{"formula": "Cu-Au-Zn compound Cu6AuZn5", "sg": "No. 71", "xc": "DFT-r2SCAN", "absorption of a small sphere in water (400 to 700 nm) [μm²/μm³]": 27, "absorption of a small sphere in water (700 to 1350 nm) [μm²/μm³]": 0.71}
{"formula": "YPdAsO", "sg": "No. 129", "xc": "DFT-r2SCAN", "width of hyperbolic range [eV]": 1.45, "mean interband ε2 from 800 to 2500 nm": 8.4}
{"formula": "brownmillerite-type Sr2MnGaO5", "xc": "r2SCAN+U", "energy of formation [eV/atom]": -2.65}
{"formula": "rhodium zinc boride (Rh5ZnB2)", "sg": "No. 71", "xc": "DFT-r2SCAN", "interband ε2 (0.5 eV)": 72, "interband ε2 (0.75 eV)": 59, "interband ε2 (1 eV)": 37, "interband ε2 (1.25 eV)": 31, "interband ε2 (1.5 eV)": 26, "interband ε2 (2 eV)": 24}
{"formula": "calcium bismuth ruthenium oxide (CaBiRuO6)", "sg": "No. 163", "xc": "DFT-r2SCAN", "Curie Weiss temperature [K]": -396}
{"formula": "Ir-Mo-In compound Ir2MoIn", "sg": "No. 123", "xc": "DFT-r2SCAN", "interband ε2 (0.5 eV)": 45, "interband ε2 (0.75 eV)": 31, "interband ε2 (1 eV)": 28, "interband ε2 (1.25 eV)": 32, "interband ε2 (1.5 eV)": 35, "interband ε2 (2 eV)": 25}
{"formula": "Sc4Ga3Sn", "sg": "Pmm2", "xc": "DFT-r2SCAN", "electrons per atom (filled shells, Sn 5s)": 1.3, "band centre from the Fermi level (filled shells, Sn 5s) [eV]": -7.86, "electrons per atom (filled shells, Sn 5p)": 3.1, "band centre from the Fermi level (filled shells, Sn 5p) [eV]": -2.73}
{"formula": "TiMnCo2Ir2Al2", "sg": "No. 115", "xc": "DFT-r2SCAN", "magnetisation [T]": 0.56, "spin polarisation at Fermi level [%]": 75}
{"formula": "niobium telluride (Nb2Te)", "sg": "No. 12", "xc": "DFT-r2SCAN", "plasma frequency [eV]": 2.13, "rms Fermi velocity [×10⁵ m/s]": 2.62, "resistivity times mean free path [×10⁻¹⁶ Ω m²]": 31.4, "lowest plasma frequency [eV]": 1.88, "highest plasma frequency [eV]": 2.29, "resistivity times mean free path along best axis [×10⁻¹⁶ Ω m²]": 27.9}
{"formula": "Nb5AlSn2", "sg": "I4/mcm", "xc": "DFT-r2SCAN", "bulk modulus [GPa]": 166}
{"formula": "ScZrN", "sg": "P-6m2", "xc": "DFT-r2SCAN", "wavelength (dip in reflectance) [nm]": 460, "reflectance (dip in reflectance) [%]": 44}
{"formula": "indium tin telluride (InSn5Te6)", "sg": "No. 12", "xc": "r2SCAN+rVV10", "states at the Fermi level per eV per atom of its element (In 5s)": 0.72, "states at the Fermi level per eV per atom of its element (In 5p)": 0.070, "states at the Fermi level per eV per atom of its element (Sn 5s)": 0.075, "states at the Fermi level per eV per atom of its element (Sn 5p)": 0.18, "states at the Fermi level per eV per atom of its element (Te 5s)": 0.019, "states at the Fermi level per eV per atom of its element (Te 5p)": 0.26}
{"formula": "Ir2Te2BrCl", "sg": "No. 25", "xc": "r2SCAN+rVV10", "wavelength (dip in reflectance) [nm]": 480, "reflectance (dip in reflectance) [%]": 31}
{"formula": "rubidium potassium silver fluoride (Rb2KAgF5)", "sg": "No. 12", "xc": "DFT-r2SCAN", "electron density of states mass [m_e]": 6.6, "effective density of conduction states at 300 K [per cm³]": 4.2e+20, "distance to the next conduction band of its spin [eV]": 4.76, "hole density of states mass [m_e]": 27, "effective density of valence states at 300 K [per cm³]": 3.5e+21, "distance to the next valence band of its spin [eV]": 0.22}
{"formula": "nickel platinum silicide (Ni2PtSi2)", "sg": "No. 127", "xc": "DFT-r2SCAN", "bulk modulus [GPa]": 211}
{"formula": "Y-Zn-Ga compound Y2Zn2Ga", "sg": "No. 12", "xc": "DFT-r2SCAN", "shear modulus [GPa]": 40.5, "Young's modulus [GPa]": 102, "Poisson ratio": 0.26, "density [g/cm³]": 5.89, "hydrostatic bulk modulus [GPa]": 72.0, "universal anisotropy index": 0.53}
{"formula": "Co2NiAl3", "sg": "P4/mmm", "xc": "DFT-r2SCAN", "remark": "metallic, and in good metals electrons carry most of the heat", "bulk over shear modulus": 1.56, "longitudinal sound speed [km/s]": 7.29, "transverse sound speed [km/s]": 4.29, "mean sound speed [km/s]": 4.75, "Debye temperature [K]": 626, "minimum lattice thermal conductivity [W/(m K)]": 1.7}
{"formula": "Ca7SnGe2N2", "sg": "No. 65", "xc": "DFT-r2SCAN", "interband ε2 (0.5 eV)": 8.9, "interband ε2 (0.75 eV)": 5.7, "interband ε2 (1 eV)": 5.0, "interband ε2 (1.25 eV)": 4.7, "interband ε2 (1.5 eV)": 6.4, "interband ε2 (2 eV)": 10}
{"formula": "strontium nickel hafnium sulfide (Sr2NiHfS5)", "sg": "No. 36", "xc": "DFT-r2SCAN", "largest spin moment within a sphere [μB]": 1.29, "best other order less best altermagnet [meV per magnetic atom]": -14}
{"formula": "Ca-Mn-Bi compound CaMnBi2", "sg": "No. 129", "xc": "r2SCAN+SOC", "magnetic anisotropy constant [MJ/m³]": 1.84, "magnetic anisotropy energy [meV per magnetic atom]": 1.3}
{"formula": "Sr3Pd2Ag3", "sg": "Cmcm", "xc": "DFT-r2SCAN", "plasma frequency [eV]": 3.14, "rms Fermi velocity [×10⁵ m/s]": 5.23, "resistivity times mean free path [×10⁻¹⁶ Ω m²]": 28.3, "lowest plasma frequency [eV]": 2.78, "highest plasma frequency [eV]": 3.59, "resistivity times mean free path along best axis [×10⁻¹⁶ Ω m²]": 25.3}
{"formula": "Ca-Ag-Au-Zn compound Ca2AgAu3Zn4", "sg": "No. 115", "xc": "DFT-r2SCAN", "permittivity at 633 nm (ε1)": -17, "permittivity at 633 nm (ε2)": 10}
{"formula": "CsSrPuBr6", "sg": "P-31c", "xc": "r2SCAN+rVV10", "theoretical band gap [eV]": 1.10}
{"formula": "V-W-Mo compound V5WMo4", "sg": "No. 123", "xc": "DFT-r2SCAN", "wavelength (dip in reflectance) [nm]": 420, "reflectance (dip in reflectance) [%]": 54}